Compound	Functional	Al-I distance in the transition state (breaking bond) [Å]	Magnitude of the transition state's imaginary frequency (rigid slab) [cm-1]	Net Bader charge on the adsorbate in the transition state [e]	Zero-point correction to the forward barrier [eV]
the reaction Al(C2H5)I* → Al(C2H5)* + I* on Al/Cu-terminated θ-CuAl2(101)	rev-vdW-DF2	2.96	23	0.06	-0.01